zinc-blende MnSe (F-43m): theory against experiment

Lattice constant a: calculated: DFT-r2SCAN 5.923 Å | lab: 5.88 Å (β, zinc blende); 5.902 Å (β, zinc blende, 298 K)